Within PBEsol ΔSCF on r2SCAN+rVV10 geometries, a surface Ni atom (bonded to 4 Si, and to 2 C of the adsorbate; 0.2 Å above the adsorbate-free surface's top heavy atom) beside reacted MgCp2 (split into C5H5Mg (on Ni) and C5H5 (on Ni and Si)) on bare NiSi(010), in the setting Pnma, whose b is the shortest axis (coverage 0.89 per nm²) (remark: its lab check passed, but had no case like this; the thin slab distorts; the surface is metastable, as it has a lower form; other products may be lower) is found to have a nickel 2p3/2 core-electron binding energy shift (ΔCEBE) from the same level in the substrate of -0.59 eV.